Computed values

formula & space group & method & result \\
\hline
RhH2 & Fm-3m & r2SCAN meta-GGA & B$_{0}$ 204 GPa \\
Ba$_{2}$SbI & R-3m, #166 & r2SCAN meta-GGA & high-frequency dielectric constant ε$_{∞}$ 5.96 \\